Calculated properties

formula	space group	method	c44 [GPa]	polycrystalline Poisson's ratio ν (Hill average)	polycrystalline longitudinal sound velocity [km/s]	transverse sound velocity vt of the polycrystalline aggregate [km/s]	θD from elastic constants [K]
MgCd2Zn3S6	P3m1	PET-MAD-S 1.6 (machine-learned potential)	18.73	0.345	4.870	2.372	283.2